First-principles data

DFT-PBE predicts that rhombohedral ordered Sc₀.₅Al₀.₅N (R3̄m) (under biaxial strain of +3.6% in the (101̄0) plane, other dimensions fixed) has a reciprocal of the direction-averaged inverse hole effective mass of 0.476 m_e, a strain energy E_s of 41.00 meV atom⁻¹ and an average in-plane stress (σ_xx + σ_yy)/2 (tensile > 0) of 16.85 GPa.
vdW-DF-cx gives monoclinic GeHf₃O₈ (C2) (remark: doubtful: it includes the strain energy of another functional's geometry) an E_form of -2.85 eV per atom.
PBE+D3(BJ) predicts that monoclinic SnPtS₂Se₂ (P2/m) has a ρ_calc of 6.869 g cm⁻³, an avg. NN distance r_NN of 2.478 Å, a lattice parameter a of 5.417 Å, a lattice parameter b of 3.736 Å, a cell parameter along the c axis of 6.403 Å and a ∠(a, c) of the conventional cell of 91.17 °.
PET-MAD-S 1.6 (machine-learned potential) gives trigonal ordered In₀.₅Ga₀.₅N (P3m1) an average volume per atom of 13.4 Å³/atom.